HISS run on HgP₂ [Pna2₁, no. 33], (1 0 0) slab, 14.7 Å thick finished: electron affinity χ = 3.2 eV